Calculations on CsRbMnF6 (F-43m) with r2SCAN+U yield a volumetric mass density of 3.85 g/cc and an energy relative to competing phases of 7 meV/atom.
With DFT (r2SCAN), we obtain for KPt$_{4}$BAs$_{2}$ (P4/mmm, No. 123) (no spin) a volumetric mass density of 10.84 g/cc, a cohesive energy per atom of 4.81 eV per atom and a N(E$_{F}$) of 0.235 per eV per atom.
Calculations on Ba$_{2}$ZnP$_{2}$ (Ibam, No. 72) with DFT (r2SCAN) yield a volumetric mass density of 4.65 g/cc, an energy relative to competing phases of -53 meV/atom and a cohesive energy per atom of 3.57 eV per atom.
Calculations on CaNiSi$_{2}$ (Cmcm, No. 63) with DFT (r2SCAN) yield a volumetric mass density of 3.86 g/cc, an energy relative to competing phases of -12 meV/atom, a cohesive energy per atom of 4.63 eV per atom and a N(E$_{F}$) of 0.39 per eV per atom.
With DFT (r2SCAN), we obtain for CaSm3N (Pm-3m) a volumetric mass density of 6.23 g/cc, an energy relative to competing phases of 170 meV/atom and a N(E$_{F}$) of 0.93 per eV per atom.
With DFT (PBE), we obtain for BaCO3 (R3m) a volumetric mass density of 4.18 g/cc, an energy relative to competing phases of 22 meV/atom and a cohesive energy per atom of 6.09 eV per atom. In the lab, BaCO3 (witherite, Pnma) shows a density of 4.29 g/cm³.
Calculations on Be$_{2}$PtS$_{3}$ (P$\bar{4}$m2, No. 115) with DFT (r2SCAN) yield a volumetric mass density of 5.40 g/cc, an energy relative to competing phases of 5 meV/atom and a cohesive energy per atom of 4.68 eV per atom.
Calculations on RaBiO$_{3}$ (Pm$\bar{3}$m, No. 221) with DFT (r2SCAN) yield a volumetric mass density of 9.37 g/cc, an energy relative to competing phases of 8 meV/atom, a cohesive energy per atom of 4.39 eV per atom and a N(E$_{F}$) of 0.17 per eV per atom.
With r2SCAN+rVV10, we obtain for Ba$_{2}$AuBi$_{6}$ (Fm$\bar{3}$m, No. 225) a volumetric mass density of 9.52 g/cc, an energy relative to competing phases of 107 meV/atom, a cohesive energy per atom of 3.09 eV per atom and a N(E$_{F}$) of 0.44 per eV per atom.
Calculations on YReIr (Imma, No. 74) (no spin) with DFT (r2SCAN) yield a volumetric mass density of 14.19 g/cc, a cohesive energy per atom of 6.82 eV per atom and a N(E$_{F}$) of 0.85 per eV per atom.
Calculations on LiSbF$_{4}$ (I4$_{1}$/a, No. 88) with r2SCAN+rVV10 yield a volumetric mass density of 4.63 g/cc, an energy relative to competing phases of 91 meV/atom and a cohesive energy per atom of 3.99 eV per atom.
Calculations on Ba$_{3}$AsI$_{3}$ (I4$_{1}$32, No. 214) with r2SCAN+rVV10 yield a volumetric mass density of 4.52 g/cc, an energy relative to competing phases of 24 meV/atom and a cohesive energy per atom of 3.89 eV per atom.
Calculations on LuAuGe (P63mc) with DFT (r2SCAN) yield a volumetric mass density of 11.69 g/cc, an energy relative to competing phases of 52 meV/atom, a cohesive energy per atom of 4.65 eV per atom and a N(E$_{F}$) of 0.071 per eV per atom.
With r2SCAN+rVV10, we obtain for NpHfC2 (Fm-3m) a volumetric mass density of 14.63 g/cc, an energy relative to competing phases of 863 meV/atom, a cohesive energy per atom of 6.57 eV per atom and a N(E$_{F}$) of 0.54 per eV per atom.
Calculations on Na$_{2}$CoO$_{3}$ (Cmc2$_{1}$, No. 36) with r2SCAN+rVV10 yield a volumetric mass density of 3.07 g/cc and a cohesive energy per atom of 4.10 eV per atom.
Calculations on KCr9V6O20 (P-1) with r2SCAN+U yield a volumetric mass density of 4.83 g/cc and an energy relative to competing phases of 82 meV/atom.
With DFT (PBEsol), we obtain for Th$_{3}$N$_{4}$ (R$\bar{3}$m, No. 166) a volumetric mass density of 10.82 g/cc. Experimentally, it has a density of 10400 kg/m³ (hexagonal).
Calculations on Cs$_{2}$TiF$_{6}$ (Fm$\bar{3}$m, No. 225) with r2SCAN+U yield a volumetric mass density of 3.84 g/cc and an energy relative to competing phases of 8 meV/atom. In experiments on Cs2TiF6 (P-3m1), the density is 4.1 g/cm³.
With DFT (r2SCAN), we obtain for MgNiO2 (Fd-3m) a volumetric mass density of 5.21 g/cc, an energy relative to competing phases of 24 meV/atom and a cohesive energy per atom of 5.07 eV per atom.
Calculations on NaLi$_{2}$AlF$_{6}$ (Pc, No. 7) with r2SCAN+rVV10 yield a volumetric mass density of 3.08 g/cc, an energy relative to competing phases of 21 meV/atom and a cohesive energy per atom of 4.81 eV per atom.
With DFT (PBE), we obtain for GdScRh$_{2}$ (P4/mmm, No. 123) a volumetric mass density of 8.09 g/cc, an energy relative to competing phases of 401 meV/atom, a cohesive energy per atom of 5.30 eV per atom and a N(E$_{F}$) of 0.15 per eV per atom.
Calculations on EuBe(BF4)F3 (R3m) with DFT (r2SCAN) yield a volumetric mass density of 4.01 g/cc, an energy relative to competing phases of 113 meV/atom and a cohesive energy per atom of 5.29 eV per atom.
With DFT (r2SCAN), we obtain for RaNiO3 (P63/mmc) a volumetric mass density of 7.90 g/cc and a cohesive energy per atom of 4.83 eV per atom.
With DFT (r2SCAN), we obtain for Ba$_{2}$AuP (Fd$\bar{3}$m, No. 227) a volumetric mass density of 5.67 g/cc and a cohesive energy per atom of 3.77 eV per atom.